crystal & case & theory & remark & infrared intensity (per cell, field normal to the surface) [km/mol] \\
\hline
α-cristobalite SiO$_2$(101) slab bearing 4.9 single silanols (≡Si-OH) per square nanometer of surface & band of the O-H stretch of weakly hydrogen-bonded OH bonded to Ga and Si (one mode per cell) at the reacting site after the step O-SiMe3* + GaMe3 → O-GaMe2* + SiMe4 (earlier: SiMe3(NMe2) binds at O-H and loses NMe2 as HNMe2), 1.6 nm² cell & r²SCAN+rVV10 & not checked against measurements; the product may have lower forms & 0.2 \\
Si(001)-2×1 with all other surface sites capped by H & band of the antisymmetric deformation of SiH3 bonded to Si (2 modes per cell) at the reacting site after the step Si2H6(g) → Si2H5* + H* (at the two atoms of one dimer (bare Si and bare Ge)), 2.4 nm² cell & r²SCAN+rVV10 & not checked against measurements; the product may have lower forms & 37 \\